hydroxylated cubic bixbyite In2O3(111) (3.4 bridging OH/nm²), surface In atom (bonded to 5 O; 1.5 Å below the adsorbate-free surface's top heavy atom) beside the adsorbed product of the step O-H* + Hf(NMe2)4 → O-Hf(NMe2)3* + HNMe2, coverage 0.56 × 10¹⁴ cm⁻² / r²SCAN on r²SCAN+rVV10 geometries (remark: the product may have lower forms; less sure, as electrons probably drifted into a level that the hole pulls down) / In Bader charge (core-hole state, incl. hole charge): 2.27 e